Computed values

bare W(110), reaction Hf(NMe2)4 → C8H23HfN4* + H* (by C-H scission; Hf(NMe2)4 = tetrakis(dimethylamido)hafnium) at a full inhibitor layer of phenylphosphonic acid (bound by PhPO3H2 → PC6H6O3* + ½ H2; 2.0 per nm²), 1.48 nm² cell by rev-vdW-DF2//r2SCAN+rVV10 (remark: not checked against measurements; an unconfirmed saddle; other bonds change too; the true top may be higher) → transition-state energy (relative to the separated reactants) -0.74 eV, shift of the transition-state energy by the inhibitor (inhibited less uninhibited surface, each at its best site) 2.30 eV
chlorinated (-111) face of monoclinic-phase HfO2 with 2.3 singly coordinated and 6.9 bridging Cl ligands per nm², reaction Cl* + Hf(MeCp)2Me(OMe) → Me* + Hf(MeCp)2Cl(OMe) (Hf(MeCp)2Me(OMe) = methoxo(methyl)bis(methylcyclopentadienyl)hafnium), 1.31 nm² supercell, gas pressure 10 Pa by transition-state theory on HSE06-D3(BJ)//r2SCAN+rVV10 (remark: r2SCAN+rVV10 missed its lab check on sticking probabilities; includes the strain of a crowded layer) → Arrhenius activation energy of the reaction from the adsorbed state (250 °C) 1.70 eV, log10 of the rate constant of the reaction from the adsorbed state in s⁻¹ (250 °C) -5.7, log10 of the reverse rate constant in s⁻¹ (250 °C) -4.2, log10 of the reaction probability per collision (250 °C) -16.2
clean TiN(100) surface, reaction [C3H5O]* + Ru(tmm)(CO)3 → [C3H5O]Ru(tmm)(CO)2* + CO (Ru(tmm)(CO)3 = tricarbonyl(trimethylenemethane)ruthenium) at a full inhibitor layer of acetone (bound by acetone → C3H5O* + ½ H2; 3.4 per nm²), less one molecule per cell,, 1.78 nm² supercell, gas pressure 10 Pa by transition-state theory on optB88-vdW//r2SCAN+rVV10 (remark: not checked against measurements; with estimated vibrations) → log10 of the net rate per site in s⁻¹, ignoring competing reactions (150 °C) -7.6, log10 of the net rate per site in s⁻¹, ignoring competing reactions (250 °C) -6.6, log10 of the net rate per site in s⁻¹, ignoring competing reactions (350 °C) -6.0
clean Cu(111), reaction Ru(C6H6)(chd) → C12H13Ru* + H* (by C-H scission; Ru(C6H6)(chd) = (benzene)(1,3-cyclohexadiene)ruthenium), A = 0.88 nm² per cell by r2SCAN+rVV10 (remark: not checked against measurements) → reaction energy (from the separated reactants to the adsorbed products, with the surface annealed) -1.02 eV
a-SiO2 slab with 4.1 surface OH per nm², HfCl4 adsorbed on a full inhibitor layer of phenol (bound by phenol + OH* → C6H5O* + H2O; 4.1 per nm²), less one molecule per cell,, A = 1.45 nm² per cell by transition-state theory on r2SCAN+rVV10 (remark: not checked against measurements; one patch of a glass that a learned potential made; the slab has a lower form; with estimated vibrations) → Arrhenius activation energy of molecular desorption (250 °C) 0.52 eV, log10 of the prefactor of molecular desorption in s⁻¹ (250 °C) 16.5, log10 of the rate constant of molecular desorption in s⁻¹ (150 °C) 10.3, log10 of the rate constant of molecular desorption in s⁻¹ (250 °C) 11.5, log10 of the rate constant of molecular desorption in s⁻¹ (350 °C) 12.3
bare Ru(10-10), reaction MoOCl4 → MoCl4* + O*, 0.92 nm² cell by optB88-vdW//r2SCAN+rVV10 (remark: r2SCAN+rVV10 missed its lab check on barriers; a bond of the adsorbed molecule is much longer than in the gas; a higher saddle may lie on the way; its electronic state is in doubt; r2SCAN+rVV10's magnetism here may be an artefact) → activation barrier (from the adsorbed state) 0.57 eV